Q: What does r2SCAN give for AgTa3O8 (Ibam) (at 600 K)?
A: The frequency ω at which the normalized cumulative κ<sub>L</sub> of 100 nm grains reaches 50% is 138 cm⁻¹ and the frequency ω at which the normalized cumulative κ<sub>L</sub> of 100 nm grains reaches 90% is 711 cm⁻¹.